DFT results

| crystal | functional | remark | result |
|---|---|---|---|
| H in Rh with 2 ppm of Pt impurities (+1.5 GPa, 150 °C) | PBE with harmonic transition-state theory and trapping | positive pressure is hydrostatic tension | log10 of the apparent D in m²/s -11.94; log10 of the permeability in mol/(m s Pa^½) -14.63 |
| AuAl2 (C1) at Al richness 0.9 | PBE surface energies in the Wulff construction | - | share of {100} facets 1.16 % |